Calculated properties

CaGeSeO6 [P312], at 600 kelvin by r²SCAN → a-axis lattice thermal conductivity 8.0 W m⁻¹ K⁻¹, κL along b 8.0 W m⁻¹ K⁻¹, lattice thermal conductivity along the c axis 3.4 W m⁻¹ K⁻¹
BaMn3(P2O7)2 [P21/c], at 300 kelvin by r2SCAN+U → lattice thermal conductivity κL 2.2 W m⁻¹ K⁻¹, lattice contribution to thermal conductivity in the isotopically pure limit 2.2 W m⁻¹ K⁻¹, κph with boundary scattering for 100 nm grains 1.7 W m⁻¹ K⁻¹, thermal diffusivity α (lattice only) 0.99 mm²/s, constant-volume volumetric heat capacity ρc_v 2.19 MJ/(m³ K), heat-capacity-weighted anharmonic phonon linewidth as a percentage of frequency 2.2